First-principles data

r²SCAN with half a core hole predicts that an O atom (neighbours Ga at 1.83 Å (which has 4 O), Zn at 2.05 Å (5 O), Zn at 2.20 Å (5 O), In at 2.27 Å (6 O); 3.55 Å from the defect) at an O vacancy (charge +2; the missing O was bonded to 1 In, 2 Ga and 1 Zn; nearest metals In at 2.4 Å, Ga at 2.5 Å, Zn at 2.5 Å, Ga at 2.7 Å and Ga at 3.3 Å) in low-density a-InGaZnO4 (ρ = 5.53 g/cm³) (remark: such values missed their lab check; a learned potential made the glass) has a shift of the onset of the O K-edge absorption (relative to the same atom without the defect) of 0.02 eV and a shift of the centroid of the O K-edge absorption (relative to the same atom without the defect) of 0.02 eV. r²SCAN with a full core hole predicts that an O atom (neighbours In at 2.04 Å (which has 6 O), In at 2.06 Å (5 O), In at 2.07 Å (3 O); 3.63 Å from the defect) at an O vacancy (charge 0; the missing O was bonded to 4 In; nearest metals In at 1.8 Å, In at 2.2 Å, In at 2.3 Å, In at 2.4 Å and Ga at 3.6 Å) in In-Ga-O in the amorphous phase (In:Ga at. ratio 3:1) (remark: such values missed their lab check; a learned potential made the glass) has a shift of the onset of the O K-edge absorption (relative to the same atom without the defect) of 0.40 eV and a shift of the centroid of the O K-edge absorption (relative to the same atom without the defect) of -0.05 eV. r²SCAN with a full core hole gives an O atom (of a hydroxyl; neighbours In at 2.11 Å (which has 5 O), In at 2.14 Å (6 O); H at 0.988 Å; 0.99 Å from the defect) at interstitial H (charge +1; as a hydroxyl; nearest metals In at 2.4 Å, In at 2.6 Å, In at 2.8 Å, In at 2.9 Å and In at 3.4 Å) in amorphous In-Ga-Zn oxide (In:Ga:Zn = 3:1:2) (remark: such values missed their lab check; a learned potential made the glass) a shift of the onset of the O K-edge absorption (relative to the same atom without the defect) of 1.67 eV and a shift of the centroid of the O K-edge absorption (relative to the same atom without the defect) of 1.13 eV. r²SCAN with half a core hole gives an O atom (neighbours Zn at 1.86 Å (which has 3 O), Ga at 1.89 Å (4 O), Zn at 1.95 Å (3 O), Zn at 2.17 Å (3 O); 2.7 Å from the defect) at an O vacancy (charge 0; the missing O was bonded to 1 Ga and 2 Zn; nearest metals Zn at 1.6 Å, Ga at 1.6 Å, Zn at 2.2 Å, Zn at 2.6 Å and Ga at 3.3 Å) in amorphous phase of In-Ga-Zn-O with 1:3:6 cation stoichiometry (remark: such values missed their lab check; a learned potential made the glass) a shift of the onset of the O K-edge absorption (relative to the same atom without the defect) of -0.38 eV and a shift of the centroid of the O K-edge absorption (relative to the same atom without the defect) of -0.07 eV. r²SCAN with half a core hole gives an O atom (neighbours Ga at 1.85 Å (which has 4 O), In at 2.16 Å (6 O), In at 2.16 Å (5 O); 2.09 Å from the defect) at an O vacancy (charge +2; the missing O was bonded to 2 In and 1 Ga; nearest metals In at 2.1 Å, In at 2.2 Å, Ga at 2.2 Å, In at 3.2 Å and In at 3.9 Å) in amorphous In-Ga-Zn oxide (In:Ga:Zn = 4:1:1) (remark: such values missed their lab check; a learned potential made the glass) a shift of the onset of the O K-edge absorption (relative to the same atom without the defect) of -0.12 eV and a shift of the centroid of the O K-edge absorption (relative to the same atom without the defect) of -0.26 eV. r²SCAN with a full core hole predicts that an O atom (of a hydroxyl; neighbours Zn at 2.06 Å (which has 4 O), In at 2.28 Å (6 O), In at 2.29 Å (6 O); H at 0.972 Å; 0.97 Å from the defect) at interstitial H (charge +1; as a hydroxyl; nearest metals Zn at 2.5 Å, In at 2.6 Å, In at 2.6 Å, Zn at 2.6 Å and Zn at 2.9 Å) in amorphous In-Zn oxide (In:Zn = 1:1) (remark: such values missed their lab check; a learned potential made the glass; includes a lasting rearrangement of the glass) has a shift of the onset of the O K-edge absorption (relative to the same atom without the defect) of 1.88 eV and a shift of the centroid of the O K-edge absorption (relative to the same atom without the defect) of 0.76 eV. r²SCAN with a full core hole predicts that an O atom (neighbours In at 2.05 Å (which has 5 O), In at 2.11 Å (5 O), In at 2.14 Å (4 O); 3.02 Å from the defect) at an O vacancy (charge 0; the missing O was bonded to 1 In and 2 Ga; nearest metals In at 1.6 Å, Ga at 1.7 Å, Ga at 2.9 Å, In at 3.1 Å and Zn at 3.4 Å) in amorphous phase of In-Ga-Zn-O with 1:2:1 cation stoichiometry (remark: such values missed their lab check; a learned potential made the glass; includes a lasting rearrangement of the glass) has a shift of the onset of the O K-edge absorption (relative to the same atom without the defect) of -0.47 eV and a shift of the centroid of the O K-edge absorption (relative to the same atom without the defect) of 0.18 eV. LAK with a full core hole on r²SCAN geometries gives an O atom (of a hydroxyl; neighbours In at 2.10 Å (which has 4 O), In at 2.26 Å (6 O); H at 0.979 Å; 0.98 Å from the defect) at interstitial H (charge +1; as a hydroxyl; nearest metals Zn at 2.5 Å, Zn at 2.6 Å, In at 2.6 Å, In at 2.6 Å and In at 2.8 Å) in amorphous phase of In-Ga-Zn-O with 5:1:6 cation stoichiometry (remark: such values missed their lab check; a learned potential made the glass) a shift of the onset of the O K-edge absorption (relative to the same atom without the defect) of 1.99 eV and a shift of the centroid of the O K-edge absorption (relative to the same atom without the defect) of 0.76 eV.